1. InAlCO (space group No. 156), +2.4% biaxial strain in the (0001) plane: DFT-PBEsol (remark: doubtful: the average over energy may be far from the value at the Fermi level itself, and can even change the other way) density of states N(E) averaged over approximately EF ± 0.2 eV 0.138 states/eV per atom
2. SnGeCO (space group P3m1): DFT-PBEsol (remark: doubtful) density of states N(E) averaged over approximately EF ± 0.2 eV 0.069 states/eV per atom
3. Sr₂NiCoO₆ (space group No. 123), -1.2% biaxial strain in the (100) plane: DFT-PBEsol density of states N(E) averaged over approximately EF ± 0.2 eV 0.825 states/eV per atom, spin polarization P close to the Fermi level -76.73 %, highest spin moment of any atom 1.815 Bohr magnetons, strain-induced change in total energy 3.180 meV/atom, average in-plane stress (tensile positive) -3.660 GPa
4. AgCuSn₂ (space group No. 156), on the lattice of AgCuAl2: DFT-PBEsol density of states N(E) averaged over approximately EF ± 0.2 eV 0.363 states/eV per atom, mean Fermi velocity ⟨vF⟩ 9.530 10⁵ m/s, polarization-averaged intraband plasma energy 9.674 eV, free-carrier plasma energy in the ab plane 9.699 eV, direction-averaged ρλ 7.028 10⁻¹⁶ Ω m², in-plane ρλ product 7.320 10⁻¹⁶ Ω m²
5. PtNi₃Ge₄ (space group No. 123): DFT-PBE density of states N(E) averaged over approximately EF ± 0.2 eV 0.523 states/eV per atom
6. YAu₂ (space group No. 191), at 3 GPa: LDA+U density of states N(E) averaged over approximately EF ± 0.2 eV 0.675 states/eV per atom
7. Co3PtSi4 (space group R3): DFT (LDA) density of states N(E) averaged over approximately EF ± 0.2 eV 0.439 states/eV per atom
8. HfMoN2 (space group P-6m2): DFT (LDA) density of states N(E) averaged over approximately EF ± 0.2 eV 0.272 states/eV per atom, mean Fermi velocity ⟨vF⟩ 2.551 10⁵ m/s
9. In₂Ag₃Sn₂ (space group No. 12): DFT (LDA) density of states N(E) averaged over approximately EF ± 0.2 eV 0.353 states/eV per atom
10. ErGa₃ (space group No. 221), at 5 GPa: AM05+U density of states N(E) averaged over approximately EF ± 0.2 eV 0.407 states/eV per atom, mean Fermi velocity ⟨vF⟩ 7.134 10⁵ m/s, spin polarization P close to the Fermi level -11.39 %, highest spin moment of any atom 2.969 Bohr magnetons
11. Li₂CdGe (space group No. 187): SCAN density of states N(E) averaged over approximately EF ± 0.2 eV 0.450 states/eV per atom, mean Fermi velocity ⟨vF⟩ 8.463 10⁵ m/s
12. hexagonal diplatinum silicide, +2.4% uniaxial strain along [0001]: DFT-PBE density of states N(E) averaged over approximately EF ± 0.2 eV 0.217 states/eV per atom, strain-induced change in total energy 2.527 meV/atom, stress along the uniaxial loading direction (positive for tension) 2.496 GPa
13. platinum monobismuthide (space group No. 194), on the lattice of PtSb: DFT-PBE density of states N(E) averaged over approximately EF ± 0.2 eV 0.442 states/eV per atom, mean Fermi velocity ⟨vF⟩ 8.867 10⁵ m/s
14. CuSnO₂ (space group No. 99), on the lattice of CdSnO2: r2SCAN+rVV10 density of states N(E) averaged over approximately EF ± 0.2 eV 0.450 states/eV per atom, mean Fermi velocity ⟨vF⟩ 3.162 10⁵ m/s
15. Au₄InGa (space group No. 5): r2SCAN+rVV10 density of states N(E) averaged over approximately EF ± 0.2 eV 0.272 states/eV per atom
16. AgCdInSb2 (space group Cmc21): DFT-PBEsol density of states N(E) averaged over approximately EF ± 0.2 eV 0.372 states/eV per atom
17. BaZrTe6 (space group Amm2), +3% biaxial strain in the (001) plane, other dimensions held: PBE+D3(BJ) density of states N(E) averaged over approximately EF ± 0.2 eV 0.484 states/eV per atom, strain-induced change in total energy 22.50 meV/atom, average in-plane stress (tensile positive) 3.490 GPa
18. Ru₂PtAgAl₄ (space group No. 166): rSCAN density of states N(E) averaged over approximately EF ± 0.2 eV 0.561 states/eV per atom
19. Ga2NAs (space group R3m): DFT-PBEsol density of states N(E) averaged over approximately EF ± 0.2 eV 0.181 states/eV per atom, mean Fermi velocity ⟨vF⟩ 4.781 10⁵ m/s
20. silver fluoride (space group No. 221), +2% biaxial strain in the (001) plane, other dimensions held: DFT-PBE (remark: doubtful) density of states N(E) averaged over approximately EF ± 0.2 eV 0.108 states/eV per atom
21. CrMoN₂ (space group No. 194): DFT-PBEsol (remark: doubtful) density of states N(E) averaged over approximately EF ± 0.2 eV 0.644 states/eV per atom
22. GeGa₂Te₄ (space group No. 119), on the lattice of GeSc2Te4: DFT (LDA) density of states N(E) averaged over approximately EF ± 0.2 eV 0.636 states/eV per atom
23. Nb3Mo3C4 (space group P4mm), at 7.5 GPa: DFT-r2SCAN density of states N(E) averaged over approximately EF ± 0.2 eV 0.456 states/eV per atom
24. rutile niobium dioxide: revTPSS density of states N(E) averaged over approximately EF ± 0.2 eV 0.495 states/eV per atom
25. NbWS₄, isolated sheet, +0.8% biaxial strain in its plane: DFT-PBEsol density of states N(E) averaged over approximately EF ± 0.2 eV 0.418 states/eV per atom, strain-induced change in total energy 1.983 meV/atom, avg. in-plane σ2D (tension > 0) 1.335 N/m
26. WMoC₂ (space group No. 25), +1.6% uniaxial strain along [010]: DFT-PBEsol density of states N(E) averaged over approximately EF ± 0.2 eV 0.184 states/eV per atom, mean Fermi velocity ⟨vF⟩ 4.940 10⁵ m/s, strain-induced change in total energy 4.357 meV/atom, stress along the uniaxial loading direction (positive for tension) 8.835 GPa
27. Ti₃NiSi₄ (space group No. 6), +1% uniaxial strain along [010]: DFT-PBEsol density of states N(E) averaged over approximately EF ± 0.2 eV 0.474 states/eV per atom
28. NbSSe, sheet, +1% biaxial strain in its plane: LDA (VWN)+SOC density of states N(E) averaged over approximately EF ± 0.2 eV 0.912 states/eV per atom
29. Ta₂NbTe₆ (space group No. 8), -0.75% biaxial strain in the (100) plane: PBE+D3(BJ) density of states N(E) averaged over approximately EF ± 0.2 eV 0.375 states/eV per atom, strain-induced change in total energy 0.723 meV/atom, average in-plane stress (tensile positive) -0.672 GPa
30. InCuO (space group No. 67), at 2.5 GPa: DFT-PBEsol (remark: doubtful) density of states N(E) averaged over approximately EF ± 0.2 eV 0.114 states/eV per atom
31. Ta₂NbW₃ (space group No. 65), +2% biaxial strain in the (001) plane: DFT-PBEsol density of states N(E) averaged over approximately EF ± 0.2 eV 0.699 states/eV per atom, strain-induced change in total energy 14.03 meV/atom, average in-plane stress (tensile positive) 6.741 GPa
32. CdSnS₂ (space group No. 99), at 0.5 GPa: rev-vdW-DF2 (remark: doubtful) density of states N(E) averaged over approximately EF ± 0.2 eV 0.159 states/eV per atom